Calculated properties

| Crystal | Space group | Case | Functional | Remark | Result |
|---|---|---|---|---|---|
| Bi2Hf | Pnnm | r2SCAN-relaxed structure, c < a < b | GGA-PBEsol | without dispersion, so weakly bound layers or chains may lie too far apart | product ρλ of resistivity and mean free path (constant mean free path, along a) 111 ×10⁻¹⁶ Ω m²; product ρλ of resistivity and mean free path (constant mean free path, along b) 50.4 ×10⁻¹⁶ Ω m²; product ρλ of resistivity and mean free path (constant mean free path, along c) 55.6 ×10⁻¹⁶ Ω m²; product ρλ of resistivity and mean free path (constant mean free path, from the conductivity's mean over directions) 64.1 ×10⁻¹⁶ Ω m² |
| NaLi5Sn4 | R3m | r2SCAN structure | r²SCAN | - | product ρλ of resistivity and mean free path (constant mean free path, along a) 35.5 ×10⁻¹⁶ Ω m²; product ρλ of resistivity and mean free path (constant mean free path, along c) 37.7 ×10⁻¹⁶ Ω m²; product ρλ of resistivity and mean free path (constant mean free path, from the conductivity's mean over directions) 36.2 ×10⁻¹⁶ Ω m² |
| L12 SnPt3 | Pm-3m | crystal structure from r2SCAN | HSE | the lattice has imaginary phonons at 295 K in one or more functionals | product ρλ of resistivity and mean free path (constant mean free path) 35.1 ×10⁻¹⁶ Ω m² |
| Mo6AgS8 | R-3 | crystal structure from r2SCAN | r2SCAN with spin–orbit coupling | - | product ρλ of resistivity and mean free path (constant mean free path, along a) 40.1 ×10⁻¹⁶ Ω m²; product ρλ of resistivity and mean free path (constant mean free path, along c) 30.4 ×10⁻¹⁶ Ω m²; product ρλ of resistivity and mean free path (constant mean free path, from the conductivity's mean over directions) 36.2 ×10⁻¹⁶ Ω m² |
| AuCd-type PtMo | - | r²SCAN meta-GGA geometry, axes labelled c, a, b from longest to shortest | r²SCAN | - | product ρλ of resistivity and mean free path (constant mean free path, along a) 8.64 ×10⁻¹⁶ Ω m²; product ρλ of resistivity and mean free path (constant mean free path, along b) 7.43 ×10⁻¹⁶ Ω m²; product ρλ of resistivity and mean free path (constant mean free path, along c) 18.8 ×10⁻¹⁶ Ω m²; product ρλ of resistivity and mean free path (constant mean free path, from the conductivity's mean over directions) 9.88 ×10⁻¹⁶ Ω m² |
| PdSrSi | P213 | crystal structure from r2SCAN | GGA-PBEsol | - | product ρλ of resistivity and mean free path (constant mean free path) 41.3 ×10⁻¹⁶ Ω m² |
| B2 BeRh | - | - | r²SCAN | not checked against measurements | product ρλ of resistivity and mean free path (constant mean free path) 5.48 ×10⁻¹⁶ Ω m² |
| Pt2YSi2 | I4/mmm | crystal structure from r2SCAN | r²SCAN | - | product ρλ of resistivity and mean free path (constant mean free path, along a) 12.7 ×10⁻¹⁶ Ω m²; product ρλ of resistivity and mean free path (constant mean free path, along c) 9.07 ×10⁻¹⁶ Ω m²; product ρλ of resistivity and mean free path (constant mean free path, from the conductivity's mean over directions) 11.2 ×10⁻¹⁶ Ω m² |
| CdPt5P | P4/mmm | crystal structure from r2SCAN | r2SCAN with spin–orbit coupling | - | product ρλ of resistivity and mean free path (constant mean free path, along a) 16.6 ×10⁻¹⁶ Ω m²; product ρλ of resistivity and mean free path (constant mean free path, along c) 19.0 ×10⁻¹⁶ Ω m²; product ρλ of resistivity and mean free path (constant mean free path, from the conductivity's mean over directions) 17.3 ×10⁻¹⁶ Ω m² |
| CrB-type strontium monosilicide | - | r2SCAN-relaxed structure, c < a < b | r²SCAN | - | product ρλ of resistivity and mean free path (constant mean free path, along a) 50.0 ×10⁻¹⁶ Ω m²; product ρλ of resistivity and mean free path (constant mean free path, along b) 90.4 ×10⁻¹⁶ Ω m²; product ρλ of resistivity and mean free path (constant mean free path, along c) 27.7 ×10⁻¹⁶ Ω m²; product ρλ of resistivity and mean free path (constant mean free path, from the conductivity's mean over directions) 44.7 ×10⁻¹⁶ Ω m² |
| RuLaGe | P4/nmm | crystal structure from r2SCAN | r2SCAN with spin–orbit coupling | - | product ρλ of resistivity and mean free path (constant mean free path, along a) 18.5 ×10⁻¹⁶ Ω m²; product ρλ of resistivity and mean free path (constant mean free path, along c) 13.6 ×10⁻¹⁶ Ω m²; product ρλ of resistivity and mean free path (constant mean free path, from the conductivity's mean over directions) 16.5 ×10⁻¹⁶ Ω m² |
| Pb3Zr5Te | P63/mcm | crystal structure from r2SCAN | GGA-PBEsol | - | product ρλ of resistivity and mean free path (constant mean free path, along a) 51.0 ×10⁻¹⁶ Ω m²; product ρλ of resistivity and mean free path (constant mean free path, along c) 27.6 ×10⁻¹⁶ Ω m²; product ρλ of resistivity and mean free path (constant mean free path, from the conductivity's mean over directions) 39.7 ×10⁻¹⁶ Ω m² |
| rock-salt ZrN | Fm-3m | - | TASK | not checked against measurements | product ρλ of resistivity and mean free path (constant mean free path) 6.69 ×10⁻¹⁶ Ω m² |
| In2Bi | P63/mmc | r2SCAN structure | LAK | without dispersion, so weakly bound layers or chains may lie too far apart | product ρλ of resistivity and mean free path (constant mean free path, along a) 14.2 ×10⁻¹⁶ Ω m²; product ρλ of resistivity and mean free path (constant mean free path, along c) 13.4 ×10⁻¹⁶ Ω m²; product ρλ of resistivity and mean free path (constant mean free path, from the conductivity's mean over directions) 14.0 ×10⁻¹⁶ Ω m² |
| IrAl3 | P63/mmc | crystal structure from r2SCAN | LAK | - | product ρλ of resistivity and mean free path (constant mean free path, along a) 34.6 ×10⁻¹⁶ Ω m²; product ρλ of resistivity and mean free path (constant mean free path, along c) 19.7 ×10⁻¹⁶ Ω m²; product ρλ of resistivity and mean free path (constant mean free path, from the conductivity's mean over directions) 27.6 ×10⁻¹⁶ Ω m² |
| CaAg2 | Imma | r2SCAN structure, axes a < b < c | r2SCAN with spin–orbit coupling | - | product ρλ of resistivity and mean free path (constant mean free path, along a) 12.2 ×10⁻¹⁶ Ω m²; product ρλ of resistivity and mean free path (constant mean free path, along b) 19.5 ×10⁻¹⁶ Ω m²; product ρλ of resistivity and mean free path (constant mean free path, along c) 16.1 ×10⁻¹⁶ Ω m²; product ρλ of resistivity and mean free path (constant mean free path, from the conductivity's mean over directions) 15.3 ×10⁻¹⁶ Ω m² |
| Ga2Y | P6/mmm | crystal structure from r2SCAN | r2SCAN with spin–orbit coupling | the lattice has imaginary phonons at 295 K in one or more functionals | product ρλ of resistivity and mean free path (constant mean free path, along a) 14.5 ×10⁻¹⁶ Ω m²; product ρλ of resistivity and mean free path (constant mean free path, along c) 18.8 ×10⁻¹⁶ Ω m²; product ρλ of resistivity and mean free path (constant mean free path, from the conductivity's mean over directions) 15.7 ×10⁻¹⁶ Ω m² |
| HfSb | P213 | crystal structure from r2SCAN | GGA-PBEsol | - | product ρλ of resistivity and mean free path (constant mean free path) 18.1 ×10⁻¹⁶ Ω m² |
| GaAu2 | Cmc21 | crystal structure from r2SCAN, cell edges a, c, b in order of increasing length | HSE | - | product ρλ of resistivity and mean free path (constant mean free path, along a) 22.8 ×10⁻¹⁶ Ω m²; product ρλ of resistivity and mean free path (constant mean free path, along b) 25.5 ×10⁻¹⁶ Ω m²; product ρλ of resistivity and mean free path (constant mean free path, along c) 29.3 ×10⁻¹⁶ Ω m²; product ρλ of resistivity and mean free path (constant mean free path, from the conductivity's mean over directions) 25.6 ×10⁻¹⁶ Ω m² |
| orthorhombic palladium monosilicide | - | - | LAK | not checked against measurements | product ρλ of resistivity and mean free path (constant mean free path, along a) 10.8 ×10⁻¹⁶ Ω m²; product ρλ of resistivity and mean free path (constant mean free path, along b) 15.3 ×10⁻¹⁶ Ω m²; product ρλ of resistivity and mean free path (constant mean free path, along c) 16.3 ×10⁻¹⁶ Ω m²; product ρλ of resistivity and mean free path (constant mean free path, averaged over directions) 13.7 ×10⁻¹⁶ Ω m² |
| D019 SnNi3 | - | crystal structure from r2SCAN | r²SCAN | - | product ρλ of resistivity and mean free path (constant mean free path, along a) 19.5 ×10⁻¹⁶ Ω m²; product ρλ of resistivity and mean free path (constant mean free path, along c) 7.46 ×10⁻¹⁶ Ω m²; product ρλ of resistivity and mean free path (constant mean free path, from the conductivity's mean over directions) 12.7 ×10⁻¹⁶ Ω m² |
| hexagonal tricopper phosphide | - | crystal structure from r2SCAN | GGA-PBEsol | - | product ρλ of resistivity and mean free path (constant mean free path, along a) 53.9 ×10⁻¹⁶ Ω m²; product ρλ of resistivity and mean free path (constant mean free path, along c) 66.8 ×10⁻¹⁶ Ω m²; product ρλ of resistivity and mean free path (constant mean free path, from the conductivity's mean over directions) 57.6 ×10⁻¹⁶ Ω m² |
| Rh2Ge | Pnma | r²SCAN meta-GGA geometry, axes labelled c, a, b from longest to shortest | LAK | - | product ρλ of resistivity and mean free path (constant mean free path, along a) 16.7 ×10⁻¹⁶ Ω m²; product ρλ of resistivity and mean free path (constant mean free path, along b) 15.8 ×10⁻¹⁶ Ω m²; product ρλ of resistivity and mean free path (constant mean free path, along c) 12.7 ×10⁻¹⁶ Ω m²; product ρλ of resistivity and mean free path (constant mean free path, from the conductivity's mean over directions) 14.9 ×10⁻¹⁶ Ω m² |
| tetragonal Nb4N3 | - | crystal structure from r2SCAN | r²SCAN | - | product ρλ of resistivity and mean free path (constant mean free path, along a) 9.45 ×10⁻¹⁶ Ω m²; product ρλ of resistivity and mean free path (constant mean free path, along c) 13.9 ×10⁻¹⁶ Ω m²; product ρλ of resistivity and mean free path (constant mean free path, from the conductivity's mean over directions) 10.6 ×10⁻¹⁶ Ω m² |